1. single Pt adatom on the Ta(110) surface: GGA-PBEsol (remark: the same calculation in r2SCAN+rVV10 missed its lab check on metal adatoms) E_ads (vs. isolated atom, negative = bound) -7.696 eV